Computed values

## tetragonal Nb₈Fe (I4/mmm)
DFT-PBEsol results
average volume per atom: 16.6 Å3/atom

## rhombohedral CuTeAsSe (R3m)
DFT-PBEsol results
average volume per atom: 25.1 Å3/atom